First-principles data

At the r2SCAN level, Heusler Rh2MnSn in Fm-3m shows an atomization energy per atom of 4.94 eV per atom.
According to RPA, zinc-blende aluminum antimonide (r2SCAN+rVV10 optimized structure) has an atomization energy per atom of 3.30 eV per atom. In the lab, AlSb (F-43m) shows a cohesive energy of 3.52 eV per atom.
At the r²SCAN+rVV10 level, CdSb (cadmium antimonide) in #61 shows an atomization energy per atom of 2.14 eV per atom.
According to r2SCAN, LaPt in Cmcm has an atomization energy per atom of 6.08 eV per atom.
At the r2SCAN level, tetragonal CsAuBr3 perovskite in #139 shows an atomization energy per atom of 2.65 eV per atom.
According to r2SCAN, hcp ruthenium has an atomization energy per atom of 6.30 eV per atom. When Ru (P63/mmc) is measured, the cohesive energy is 160 kcal/mol, or 6.94 eV per atom (hcp, latent heat of sublimation).
At the RPA level, Sc5Si3 in #193 (geometry optimized with r2SCAN) shows an atomization energy per atom of 4.91 eV per atom.
At the r²SCAN+rVV10 level, A15 niobium-germanium shows an atomization energy per atom of 6.44 eV per atom.
At the RPA level, AuCl3 (gold(III) chloride) in #14 (r2SCAN+rVV10 optimized structure) shows an atomization energy per atom of 1.98 eV per atom.
According to r²SCAN+rVV10, PtSe2 (platinum diselenide) in #164 has an atomization energy per atom of 4.28 eV per atom.
According to RPA, siderite (FeCO3) in R-3c (on the r2SCAN+U structure) has an atomization energy per atom of 5.24 eV per atom.
According to r2SCAN, Cr5Ge3 in #140 has an atomization energy per atom of 3.65 eV per atom.
According to r2SCAN, spinel LiTi2O4 in Fd-3m has an atomization energy per atom of 6.29 eV per atom.
At the r2SCAN level, wurtzite zinc sulfide in #186 shows an atomization energy per atom of 3.19 eV per atom. Measurements on ZnS (phase not stated) find a cohesive energy of 145.8 kcal/mol.
At the diffusion Monte Carlo level, β-magnesium molybdate (geometry optimized with r2SCAN) shows an atomization energy per atom of 5.42 eV per atom.
According to r2SCAN, layered monoclinic germanium disulfide has an atomization energy per atom of 3.64 eV per atom. When GeS2 (phase not stated) is measured, the cohesive energy is 3.63 eV per atom (heats of formation).